DFT results

compound & space group & case & theory & remark & result \\
\hline
aqueous wet-etch step in which two HF together break the Si-O bond of the SiO$_{2}$ model SiF$_{3}$-OSiH$_{3}$ & - & 3 further explicit waters, etchant at 1 mol/L, its parts already together, associative path & r²SCAN-D4/SMD//B3LYP-D4 & this method missed its lab check & Gibbs energy of the product complex relative to the separated reactants (25 °C) -5.7 kJ/mol \\
gaseous dichlorobis(cyclopentadienyl)titanium (TiCp2Cl2) & - & Cl atom (bonded to Ti; one of 2 alike), isolated molecule & HSE06 ΔSCF on r²SCAN+rVV10 geometries & - & core-level Cl 2p3/2 binding energy (from the vacuum level, calibrated to one measured line) 203.75 eV; core-level Cl 2p3/2 binding-energy shift (relative to Cl bonded to H in gaseous HCl) -3.64 eV \\
amorphous Al$_{2}$O$_{3}$ with 7.2×10¹⁴ OH/cm² & - & reaction MoCl5 → MoCl4* + Cl* at a full inhibitor layer of HCOOH (bound by HCOOH + OH* → CHO2* + H2O; 4.5 per nm²), less one molecule per cell,, 1.11 nm² cell, gas at 10 Pa & transition-state theory on rev-vdW-DF2//r²SCAN+rVV10 & not checked against measurements; from a constrained structure, not a true saddle; one patch of a glass that a learned potential made; the product can fall back, so it assumes a further step that takes 1 s; the slab has a lower form; with estimated vibrations & log10 of the net rate per site in s⁻¹, ignoring competing reactions (250 °C) -20.5; log10 of the net rate per site in s⁻¹, ignoring competing reactions (400 °C) -19.0; log10 of the net rate per site in s⁻¹, ignoring competing reactions (550 °C) -18.0 \\
hexagonal La2O3 & P-3m1 & Nb on La's site & r²SCAN with HSE06 band edges & such peaks were too low in GaN & emission peak if radiative (hole capture at charge +1) 2.63 eV \\
dissociation of adsorbed SiH$_{2}$F$_{2}$ into SiHF$_{2}$* and H* on Si-terminated NbSi$_{2}$(10-12) & - & - & rev-vdW-DF2 & this method missed its lab check & activation barrier from the adsorbed reactant 0.07 eV; energy of the transition state relative to the gas-phase reactant -0.78 eV \\
amorphous carbon hydrogenated to 36 at.% H (model composition C$_{96}$H$_{54}$) & - & one HCl molecule, at one cell's bottleneck, in a ring of 25 C atoms, centred 1.47 Å from the nearest atom of the undisturbed glass, closest contact H to H 1.94 Å & rev-vdW-DF2 on r²SCAN+rVV10 geometries & not checked against measurements; the glass is a bond-switching model; for the intact gas, which may also react with the glass & barrier to permeation (highest point of the easiest path through the glass, relative to the free gas) 2.22 eV; barrier to diffusion (highest point of the easiest path through the glass, relative to the lowest site) 1.97 eV \\
oxygen vacancy with incorporated hydrogen near the interface between amorphous Al$_{2}$O$_{3}$ and the amorphous InGaZnO$_{4}$ beneath it & - & 5.1 Å into the amorphous Al2O3 from interface 2 & r2SCAN & one site in one model; not checked against measurements & binding energy (positive if bound) relative to a free H atom (charge +1 before and after) 3.62 eV \\
gas-phase dissociative ionization e⁻ + InMe → In + CH3⁺ + 2 e⁻ & - & - & CCSD(T)//ωB97X-D3(BJ) & not checked against measurements & thermochemical threshold energy at 0 K 12.01 eV \\
MgO (magnesium oxide) & - & Ce incorporated on the Mg sublattice, charge +2, no free-carrier scattering, 1e20 defects/cm³ & HSE06 (partly with r²SCAN force constants) + T-matrix and Boltzmann transport & the same calculation in r2SCAN missed its lab check on dopants that give free carriers; the defect's scattering is probably a little low & reduction of the lattice thermal conductivity at 300 K 36 %; added thermal resistivity at 300 K 10 m K/kW \\
amorphous indium gallium zinc oxide with an atomic ratio of In:Ga:Zn = 2:1:1 & - & Ga atom (bonded to 5 O at 1.86 to 2.09 Å), defect-free, quenched sample 7 & LAK on r²SCAN geometries & such values missed their lab check; a learned potential made the glass & quadrupole coupling C_Q of ⁷¹Ga -17.3 MHz \\
gaseous Mn(allyl) & - & name: (allyl)manganese & binary-encounter-Bethe (BEB) theory on Hartree-Fock orbitals with an ωB97M-V threshold & not checked against measurements; Hartree-Fock's electronic state may differ from DFT's & electron-impact ionization rate coefficient (Maxwellian electrons, kT = 2 eV) 1.4e-15 m³/s; electron-impact ionization rate coefficient (Maxwellian electrons, kT = 3 eV) 6.5e-15 m³/s; electron-impact ionization rate coefficient (Maxwellian electrons, kT = 5 eV) 2.7e-14 m³/s; electron-impact ionization rate coefficient (Maxwellian electrons, kT = 10 eV) 1e-13 m³/s \\
a free-standing (100) film of 6 cation layers cut from polar orthorhombic (Pca21) Hf0.5Zr0.5O2 & - & polar axis c, Hf and Zr in alternate planes, with 2 NH3 taken up on each face per 26 Å² cell & LDA on r²SCAN+rVV10 geometries & not checked against measurements; sensitive to the arrangement of H & vacuum level at the polarization's positive face minus that at its negative face -0.63 eV \\
the gas-phase dissociation CrOF3⁻ → CrOF2 + F⁻ & - & - & ωB97M-V//ωB97X-D3(BJ) & not checked against measurements; the double hybrid and the other functionals disagree & dissociation energy at 0 K 4.14 eV \\
gaseous NClBr2 & - & name: dibromochloroamine & ωB97X-D3(BJ) & - & N-Cl distance 1.730 Å; N-Br distance (center to ligand) 1.891 Å; Br-N-Br angle 109 degrees; Br-N-Cl angle 109 degrees \\
Zr & P6$_{3}$/mmc, no. 194 & Ru diffusing interstitially & PBEsol on r²SCAN geometries & the same calculation in r2SCAN missed its lab check & energy of the highest saddle above the substitutional guest 0.90 eV \\
ZrO$_{2}$ + 6.25 at.% Gd (cation basis), orthorhombic Pbca, antipolar, with 1.56% of O sites empty to balance the dopant charge & - & clamped to the polar phase's (111) plane at +1% biaxial strain, in its own lowest orientation, one quasi-random Zr30Gd2O63 cell & r²SCAN+rVV10 & not checked against measurements; 4f levels left out & calculated band gap (counting any defect levels) 3.92 eV \\
gas-phase dissociation TiCl3(OiPr) → TiCl2(OiPr) + Cl & - & - & B2GP-PLYP-D3(BJ)//ωB97X-D3(BJ) & not checked against measurements & bond dissociation energy at 0 K 4.17 eV \\
In-Ga-O in the amorphous phase (In:Ga at. ratio 1:1) & - & O atom (neighbours Ga at 1.80 Å (which has 4 O), In at 2.14 Å (6 O), In at 2.22 Å (6 O)), defect-free, quenched sample 4, 1 eV broadening, energy scale calibrated to ZnO's measured peak & r²SCAN with half a core hole & not checked against measurements; a learned potential made the glass & peak cross-section of the O K-edge absorption (1st of 4 peaks) 0.96 Mb; peak cross-section of the O K-edge absorption (2nd of 4 peaks) 0.96 Mb; peak cross-section of the O K-edge absorption (3rd of 4 peaks) 0.84 Mb; peak cross-section of the O K-edge absorption (4th of 4 peaks) 0.50 Mb \\
gas-phase ion-pair formation e⁻ + Si(vinyl)Cl → SiCl⁺ + C2H3⁻ + e⁻ & - & - & ωB97M-V//ωB97X-D3(BJ) & not checked against measurements & thermochemical threshold energy at 0 K 10.08 eV \\
H$_{2}$ interstitial in amorphous In-Zn oxide with a cation ratio of In:Zn = 1:5 & - & mean over sites beside voids, Fermi level at the conduction band minimum, against H2 gas & HISS & a learned potential made the glass; not checked against measurements & formation energy (charge 0, where H2 stays whole) 0.45 eV \\
Al & Fm-3m, no. 225 & in shear on (111) along [11-2], other stresses relaxed & r2SCAN & past the first instability in r2SCAN & shortest Al-Al distance (among the unstrained crystal's neighbours, at the highest stress) 2.78 Å; longest Al-Al distance (among the unstrained crystal's neighbours, at the highest stress) 3.13 Å \\
amorphous InGaZnO4 of low density (4.75 g/cm³) & - & O vacancy (charge +1; the missing O was bonded to 3 In; nearest metals In at 2.0 Å, In at 2.3 Å, In at 2.4 Å, Ga at 3.3 Å and Ga at 3.7 Å) & LAK on r²SCAN geometries & not checked against measurements; a learned potential made the glass; this form is never the stable one in HSE06 & standard deviation of the whole ESR pattern from In, Ga and H hyperfine splittings 394.3 mT; standard deviation of the whole ESR pattern from In, Ga and H hyperfine splittings (without the nucleus that adds most) 51.3 mT; participation ratio of the spin (as a share of a cell of about 170 atoms) 0.046 \\
aqueous cleavage of the Ge-O bond of Ge(OH)3-OSiH3 (a cluster model of SiGe's oxide) by water (helped by NH3) & - & 3 further explicit waters, etchant at 1 mol/L, associative path & PBE0-D3(BJ)/SMD//B3LYP-D4 & this method missed its lab check & Gibbs energy of the reactant complex relative to the separated reactants (25 °C) 16.6 kJ/mol; Gibbs energy of the first transition state relative to the separated reactants (Ge-O forms and H transfer, 25 °C) 28.7 kJ/mol; Gibbs energy of the intermediate relative to the separated reactants (adduct, 25 °C) 9.6 kJ/mol; Gibbs energy of the second transition state relative to the separated reactants (Ge-O breaks, 25 °C) 36.8 kJ/mol; Gibbs energy of the product complex relative to the separated reactants (25 °C) 8.9 kJ/mol \\
amorphous indium gallium zinc oxide with an atomic ratio of In:Ga:Zn = 2:1:2 & - & O atom (neighbours Zn at 2.05 Å (which has 4 O), In at 2.16 Å (5 O), In at 2.32 Å (5 O), In at 2.32 Å (5 O)), defect-free, quenched sample 1, 1 eV broadening, energy scale calibrated to ZnO's measured peak & LAK with a full core hole on r²SCAN geometries & not checked against measurements; a learned potential made the glass & peak cross-section of the O K-edge absorption (1st of 5 peaks) 1.07 Mb; peak cross-section of the O K-edge absorption (2nd of 5 peaks) 0.53 Mb; peak cross-section of the O K-edge absorption (3rd of 5 peaks) 0.57 Mb; peak cross-section of the O K-edge absorption (4th of 5 peaks) 0.57 Mb; peak cross-section of the O K-edge absorption (5th of 5 peaks) 0.44 Mb \\